Ba3CaFeRuO9 in P3m1 was studied in DFT (PBEsol) (remark: doubtful), where its Hill shear modulus equals 68.93 GPa, its Hill-averaged Young's modulus equals 175.4 GPa, its VRH Poisson's ratio equals 0.273, its polycrystalline longitudinal sound velocity equals 5.901 km s⁻¹, its transverse elastic wave velocity in the polycrystal equals 3.299 km s⁻¹ and its Debye temperature (elastic) equals 463.1 K. Within WC, orthorhombic Cu2HgSiSe2Te2 in Fmm2 is found to have a near-Fermi-level density of states (DOS, window half-width ≈ 0.2 eV) of 0.077 states/eV per atom. SrAs in Immm was studied in DFT (PBEsol), where its minimum optical phonon frequency ω_min at the Γ point (imaginary modes negative) equals 80.77 cm^-1. Within DFT (PBEsol), tetragonal TaNbCu3Al3 in P4mm is found to have a minimum optical phonon frequency ω_min at the Γ point (imaginary modes negative) of 113.2 cm^-1. Within PET-MAD-S 1.6 (machine-learned potential), Ti3TaGa2C2 in P3m1 is found to have a volume of 13.7 Å^3/atom. Within hybrid DFT (HSE06), orthorhombic CrPd4Au in Pmmm is found to have a volume of 15.5 Å^3/atom. rhombohedral strontium zinc oxide in R-3m ((10-10)-plane biaxial strain: +2%) was studied in PBEsol+U, where its minimum optical phonon frequency ω_min at the Γ point (imaginary modes negative) equals 111.0 cm^-1, its ⟨ε∞⟩ equals 3.368 and its zero-frequency electronic refractive index (directional average) equals 1.835. Within hybrid DFT (HSE06), monoclinic NiAu3 in C2/m is found to have a near-Fermi-level density of states (DOS, window half-width ≈ 0.4 eV) of 0.510 states/eV per atom. Within optPBE-vdW, MgZrBi in P4/nmm is found to have a volume of 24.8 Å^3/atom. Within DFT (r2SCAN), BaSrFe2Rh2P4 in C222 is found to have a ρ_calc of 6.054 g cm⁻³, a mean nearest-neighbor separation of 2.475 Å, a cell length a of 5.469 Å, a unit-cell parameter b of 12.22 Å, a length of lattice vector c of 5.469 Å and an average distance from Ba to its 22 nearest neighbors of 3.608 Å. cubic magnesium hexafluorostannate in Fm-3m (at 8 gigapascals) was studied in DFT (r2SCAN) (remark: without LO-TO splitting), where its highest phonon wavenumber at q = 0 (without LO–TO splitting) equals 738 cm^-1. LiCa2SbO in P4/mmm was studied in DFT (LDA), where its ΔEf equals -1.99 eV/atom.